Simulation summary

Crystal, Symmetry, Theory, Calculated band gap [eV]
C2H10Br2N4OS2, P2/c, hybrid DFT (HSE06), 4.5
NaNpCl6, C2/m, r2SCAN+rVV10, 0.9
LaI2F, P63/mmc, hybrid DFT (HSE06), 3.7
Ca2GeN2, Cmce, hybrid DFT (HSE06), 0.0